Calculated properties

When the reaction Ru(acac)2(CO)2* → Ru(acac)(CO)2* + acac* on Al-terminated RuAl(100) precovered with 1.9 CH3CH(CH2)CH3 per nm² (1.61 nm² cell, acac: acetylacetonate) is calculated with optB88-vdW//rev-vdW-DF2 (remark: the same calculation in rev-vdW-DF2 missed its lab check on clean surfaces' barriers), the forward activation barrier from the adsorbed reactant is 0.14 eV.
We ran optB88-vdW//rev-vdW-DF2 on the reaction (Cp)* → cyclo[CCHCHCHCH]* + H* on Al-terminated D023-ZrAl3(110) (remark: the same calculation in rev-vdW-DF2 missed its lab check) and found that its forward activation barrier from the adsorbed reactant is 1.32 eV.
We ran optB88-vdW//rev-vdW-DF2 on loss of one Cl from adsorbed Mo((CH3)3CN)2Cl2 to give adsorbed Mo((CH3)3CN)2Cl and an adsorbed Cl atom on Mo(110) carrying 11.4 O per nm² (1.75 nm² cell) (remark: the same calculation in rev-vdW-DF2 missed its lab check on clean surfaces' barriers; the layer rearranges into a higher form than its reference, and a lower one may exist; it may split as it lands; the layer has a lower arrangement that the search missed; the barrier may be too high, as the path starts above the reactants' lowest state) and found that its forward activation barrier from the adsorbed reactant is 0.71 eV.
We ran rev-vdW-DF2 on the reaction Ru(cymene)(chd)* → Ru(cymene)* + chd* on Ru(0001) precovered with 3.8 NH per nm² (1.59 nm² cell, chd: 1,3-cyclohexadiene, cymene: p-cymene) (remark: this method missed its lab check on clean surfaces' barriers; the path may rise further; only an estimate, as no saddle converged) and found that its forward activation barrier from the adsorbed reactant is 1.23 eV.